Computed values

Task: estimate the HISS result for an O vacancy defect near the interface of an amorphous Al2O3 film with a β-Ga2O3(-201) substrate (1.4 Å into the amorphous Al2O3 from interface 1, at a site bonded to 3 Al) (remark: one site in one model; a lower structure may be missing; the same calculation in HSE06 missed its lab check).
Answer: transition level above valence band of β-Ga2O3 (+2/0) 4.63 eV